Computed values

Compound, System, Theory, Remark, Result
cubic diamond (carbon), "Mg at a substitutional site (Mg_{C}), charge 0, spin 1, about C3v symmetry, nucleus: C with 4 C at 1.49 to 1.56 Å, 1.49 Å from the atom with the most spin, mean of 6 alike", hybrid DFT (HSE06), -, ¹³C hyperfine A-tensor eigenvalue closest to zero -4.91 MHz; principal ¹³C hyperfine coupling constant of intermediate magnitude -7.91 MHz; principal ¹³C hyperfine coupling constant of largest magnitude -8.95 MHz; core-polarization contribution to the ¹³C isotropic hyperfine coupling constant -0.16 MHz
reduced-density amorphous InGaZnO4 (ρ = 5.53 g cm⁻³), "O atom (bonded to 1 In, 1 Ga and 1 Zn; 3.76 Å from the defect) at interstitial H (charge -1; as H on metal; nearest metals In at 1.8 Å, In at 2.3 Å, Ga at 3.2 Å, Zn at 3.5 Å and Ga at 3.5 Å)", HSE06 on r2SCAN geometries, such values missed their lab check; a learned potential made the glass; usually not the lowest form at this charge, ¹⁷O QCC (C_Q) 5.71 MHz
Al(OMe)3 adsorbed on bare Cu(111), "coverage 1.14 per nm², intact", r2SCAN+rVV10, "this method missed its lab check; counts from the monomer, though the vapour can be largely dimers", adsorption energy E_ads (negative = exothermic) -1.81 eV
"near-interfacial V_O in model 2 of an amorphous SiO2/InGaZnO4 bilayer, both layers amorphous", "5.2 Å from interface 1 in a-InGaZnO4, coordinated by 1 Ga, 1 In and 2 Zn", hybrid DFT (HSE06), one site in one model, "net spin polarization N↑ − N↓ in charge state +1 1 μ_B; shortest distance between neighbouring atoms across the vacancy, Ga-Zn, charge state +1 2.70 Å; largest local magnetic moment by Hirshfeld analysis, on Ga, charge state +1 0.28 μ_B"